r2SCAN+rVV10 predicts that amorphous O₀.₄₅₄₅Si₀.₃₆₃₆N₀.₁₈₁₈ (remark: a learned potential made the glass) has a density of 2.50 g/cm³.